{"compound": "F6NaRhSr", "space_group": "P312", "method": "DFT-PBEsol", "isotropic shear modulus μ (Hill approximation) [GPa]": 21.02, "Young's modulus E in the Hill approximation [GPa]": 56.23, "elastic stiffness constant C11 [GPa]": 82.01, "elastic stiffness constant C12 [GPa]": 47.21}
{"compound": "AgBS2", "space_group": "P2_1", "method": "PET-OMat-S (machine-learned potential)", "isotropic shear modulus μ (Hill approximation) [GPa]": 12.87, "Young's modulus E in the Hill approximation [GPa]": 32.86, "polycrystalline Poisson's ratio ν (Hill average)": 0.277, "vL (polycrystal) [km s⁻¹]": 3.279, "transverse sound velocity vt of the polycrystalline aggregate [km s⁻¹]": 1.821, "elastic-constant Debye temperature TD [K]": 224.1}
{"compound": "HNSr2", "space_group": "Fd-3m", "method": "DFT (r2SCAN)", "isotropic shear modulus μ (Hill approximation) [GPa]": 34.28, "Young's modulus E in the Hill approximation [GPa]": 82.61, "elastic stiffness constant C11 [GPa]": 88.63, "elastic stiffness constant C12 [GPa]": 25.67, "elastic stiffness constant C44 [GPa]": 36.29, "polycrystalline Poisson's ratio ν (Hill average)": 0.205}
{"compound": "AgCuF6", "space_group": "R-3", "method": "DFT-PBEsol", "isotropic shear modulus μ (Hill approximation) [GPa]": 22.85, "Young's modulus E in the Hill approximation [GPa]": 52.51, "elastic stiffness constant C11 [GPa]": 49.88, "elastic stiffness constant C12 [GPa]": -6.60, "elastic stiffness constant C13 [GPa]": 24.20, "elastic stiffness constant C33 [GPa]": 72.16}
{"compound": "Ag2S3Si", "space_group": "Cmc2_1", "method": "PET-OMAD-S (machine-learned potential)", "isotropic shear modulus μ (Hill approximation) [GPa]": 16.78, "Young's modulus E in the Hill approximation [GPa]": 46.18, "frequency of the highest optical mode at Γ in the computed cell [cm^-1]": 556.5, "polycrystalline Poisson's ratio ν (Hill average)": 0.376, "vL (polycrystal) [km s⁻¹]": 4.293, "transverse sound velocity vt of the polycrystalline aggregate [km s⁻¹]": 1.914}
{"compound": "Co4Ni", "space_group": "I4/m", "method": "PET-OMat-S (machine-learned potential)", "isotropic shear modulus μ (Hill approximation) [GPa]": 94.83, "Young's modulus E in the Hill approximation [GPa]": 239.6, "elastic stiffness constant C11 [GPa]": 274.7, "elastic stiffness constant C12 [GPa]": 104.3, "elastic stiffness constant C13 [GPa]": 130.4, "elastic stiffness constant C33 [GPa]": 240.1}
{"compound": "Sr6IrRhC6P4N2", "space_group": "Pm", "method": "DFT (r2SCAN)", "isotropic shear modulus μ (Hill approximation) [GPa]": 17.42, "Young's modulus E in the Hill approximation [GPa]": 44.58, "enthalpy of mixing ΔH_mix from the Pm end members Sr3IrC3P2N and Sr3RhC3P2N [meV per atom]": -6.646, "polycrystalline Poisson's ratio ν (Hill average)": 0.280, "vL (polycrystal) [km s⁻¹]": 3.774, "transverse sound velocity vt of the polycrystalline aggregate [km s⁻¹]": 2.088}
{"compound": "As4Ga4SZn", "space_group": "R3m", "method": "MACE-MPA-0 (machine-learned potential)", "isotropic shear modulus μ (Hill approximation) [GPa]": 33.06, "Young's modulus E in the Hill approximation [GPa]": 84.95, "elastic stiffness constant C11 [GPa]": 117.8, "elastic stiffness constant C12 [GPa]": 43.95, "elastic stiffness constant C13 [GPa]": 35.01, "elastic stiffness constant C33 [GPa]": 128.1}
{"compound": "Ir5Ta4", "space_group": "I4/mmm", "method": "MACE-MPA-0 (machine-learned potential)", "isotropic shear modulus μ (Hill approximation) [GPa]": 91.68, "Young's modulus E in the Hill approximation [GPa]": 245.9, "elastic stiffness constant C11 [GPa]": 346.2, "elastic stiffness constant C12 [GPa]": 249.3, "elastic stiffness constant C13 [GPa]": 199.4, "elastic stiffness constant C33 [GPa]": 340.0}
{"compound": "CoCu2Ti", "space_group": "Fmmm", "method": "EAM (force field)", "remark": "doubtful: it relaxed to a cell whose proportions differ from the given one's by over 8%", "isotropic shear modulus μ (Hill approximation) [GPa]": 25.56, "Young's modulus E in the Hill approximation [GPa]": 71.09, "elastic stiffness constant C11 [GPa]": 122.9, "elastic stiffness constant C12 [GPa]": 118.8, "elastic stiffness constant C13 [GPa]": 93.75, "elastic stiffness constant C33 [GPa]": 121.6}
{"compound": "Cu2Lu3MgRh3", "space_group": "Amm2", "method": "PET-OMAD-S (machine-learned potential)", "isotropic shear modulus μ (Hill approximation) [GPa]": 35.35, "Young's modulus E in the Hill approximation [GPa]": 95.80, "frequency of the highest optical mode at Γ in the computed cell [cm^-1]": 296.1, "polycrystalline Poisson's ratio ν (Hill average)": 0.355, "vL (polycrystal) [km s⁻¹]": 3.892, "transverse sound velocity vt of the polycrystalline aggregate [km s⁻¹]": 1.845}
{"compound": "MgSn4Te5", "space_group": "R-3m", "method": "DFT-PBEsol", "isotropic shear modulus μ (Hill approximation) [GPa]": 26.17, "Young's modulus E in the Hill approximation [GPa]": 66.31, "elastic stiffness constant C11 [GPa]": 80.89, "elastic stiffness constant C12 [GPa]": 25.43, "elastic stiffness constant C13 [GPa]": 36.41, "elastic stiffness constant C33 [GPa]": 68.22}
{"compound": "Sr4Pd8In3Ga", "space_group": "Fmm2", "method": "PET-OMat-S (machine-learned potential)", "isotropic shear modulus μ (Hill approximation) [GPa]": 19.64, "Young's modulus E in the Hill approximation [GPa]": 51.37, "frequency of the highest optical mode at Γ in the computed cell [cm^-1]": 201.7, "enthalpy of mixing ΔH_mix from the Pmmn end members SrPd2In and SrPd2Ga [meV per atom]": 2.615, "polycrystalline Poisson's ratio ν (Hill average)": 0.308, "vL (polycrystal) [km s⁻¹]": 3.187}
{"compound": "Fe4Ge2Hf", "space_group": "P4_2/mnm", "method": "SevenNet-l3i5 (machine-learned potential)", "isotropic shear modulus μ (Hill approximation) [GPa]": 36.97, "Young's modulus E in the Hill approximation [GPa]": 102.4, "elastic stiffness constant C11 [GPa]": 175.1, "elastic stiffness constant C12 [GPa]": 143.6, "elastic stiffness constant C13 [GPa]": 133.1, "elastic stiffness constant C33 [GPa]": 167.3}
{"compound": "K2Na2O4Pb", "space_group": "C2/m", "method": "SevenNet-l3i5 (machine-learned potential)", "isotropic shear modulus μ (Hill approximation) [GPa]": 25.40, "Young's modulus E in the Hill approximation [GPa]": 62.96, "frequency of the highest optical mode at Γ in the computed cell [cm^-1]": 461.1, "polycrystalline Poisson's ratio ν (Hill average)": 0.240, "vL (polycrystal) [km s⁻¹]": 4.250, "transverse sound velocity vt of the polycrystalline aggregate [km s⁻¹]": 2.487}
{"compound": "Y8InSe4", "space_group": "I4/m", "method": "PET-OMat-S (machine-learned potential)", "isotropic shear modulus μ (Hill approximation) [GPa]": 25.74, "Young's modulus E in the Hill approximation [GPa]": 67.05, "elastic stiffness constant C11 [GPa]": 85.99, "elastic stiffness constant C12 [GPa]": 35.49, "elastic stiffness constant C13 [GPa]": 43.11, "elastic stiffness constant C33 [GPa]": 95.82}
{"compound": "Ag2Al7CaLa2", "space_group": "R3m", "method": "PET-OMAD-S (machine-learned potential)", "isotropic shear modulus μ (Hill approximation) [GPa]": 35.97, "Young's modulus E in the Hill approximation [GPa]": 91.91, "frequency of the highest optical mode at Γ in the computed cell [cm^-1]": 335.8, "enthalpy of mixing ΔH_mix from the R-3m end members Ca3Ag2Al7 and La3Ag2Al7 [meV per atom]": 0.559, "polycrystalline Poisson's ratio ν (Hill average)": 0.278, "vL (polycrystal) [km s⁻¹]": 4.873}
{"compound": "Zr2CoGe2", "space_group": "C2/m", "method": "SevenNet-l3i5 (machine-learned potential)", "isotropic shear modulus μ (Hill approximation) [GPa]": 47.96, "Young's modulus E in the Hill approximation [GPa]": 129.3, "polycrystalline Poisson's ratio ν (Hill average)": 0.348}
{"compound": "BiGa2Mg4N8Sb", "space_group": "Pm", "method": "DFT-PBEsol", "isotropic shear modulus μ (Hill approximation) [GPa]": 60.71, "Young's modulus E in the Hill approximation [GPa]": 157.3, "frequency of the highest optical mode at Γ in the computed cell [cm^-1]": 679.5, "enthalpy of mixing ΔH_mix from the Pmc21 end members Mg2GaSbN4 and Mg2GaBiN4 [meV per atom]": 1.483, "polycrystalline Poisson's ratio ν (Hill average)": 0.295, "vL (polycrystal) [km s⁻¹]": 6.269}
{"compound": "Au2Pd3PtZn2", "space_group": "I4mm", "method": "PET-OMat-S (machine-learned potential)", "isotropic shear modulus μ (Hill approximation) [GPa]": 40.21, "Young's modulus E in the Hill approximation [GPa]": 110.8, "frequency of the highest optical mode at Γ in the computed cell [cm^-1]": 207.2, "enthalpy of mixing ΔH_mix from the P4/mmm end members Pd2AuZn and Pt2AuZn [meV per atom]": -1.879, "polycrystalline Poisson's ratio ν (Hill average)": 0.377, "vL (polycrystal) [km s⁻¹]": 3.835}
{"compound": "Ba2ZnCdO2S2", "space_group": "Cm", "method": "SevenNet-0+D3(BJ) (machine-learned potential)", "isotropic shear modulus μ (Hill approximation) [GPa]": 19.63, "Young's modulus E in the Hill approximation [GPa]": 52.73, "frequency of the highest optical mode at Γ in the computed cell [cm^-1]": 523.8, "enthalpy of mixing ΔH_mix from the P63mc end members BaCdOS and BaZnOS [meV per atom]": -0.327, "polycrystalline Poisson's ratio ν (Hill average)": 0.343, "vL (polycrystal) [km s⁻¹]": 4.057}
{"compound": "Au3Bi2In", "space_group": "Cmcm", "method": "PET-OMat-S (machine-learned potential)", "isotropic shear modulus μ (Hill approximation) [GPa]": 13.64, "Young's modulus E in the Hill approximation [GPa]": 38.34, "polycrystalline Poisson's ratio ν (Hill average)": 0.406, "vL (polycrystal) [km s⁻¹]": 2.649, "transverse sound velocity vt of the polycrystalline aggregate [km s⁻¹]": 1.054, "elastic-constant Debye temperature TD [K]": 121.0}
{"compound": "Cu4SSb4Se3Te4", "space_group": "Pm", "method": "MACE-MPA-0+D3(BJ) (machine-learned potential)", "isotropic shear modulus μ (Hill approximation) [GPa]": 14.72, "Young's modulus E in the Hill approximation [GPa]": 39.82, "frequency of the highest optical mode at Γ in the computed cell [cm^-1]": 215.9, "enthalpy of mixing ΔH_mix from the R-3m end members CuSbSeTe and CuSbSTe [meV per atom]": -0.338, "polycrystalline Poisson's ratio ν (Hill average)": 0.353}
{"compound": "Ca3PtGa3Sn2", "space_group": "P-62m", "method": "PET-MAD-S 1.6 (machine-learned potential)", "isotropic shear modulus μ (Hill approximation) [GPa]": 30.55, "Young's modulus E in the Hill approximation [GPa]": 77.88, "elastic stiffness constant C11 [GPa]": 81.99, "elastic stiffness constant C12 [GPa]": 38.24, "elastic stiffness constant C13 [GPa]": 43.61, "elastic stiffness constant C33 [GPa]": 109.9}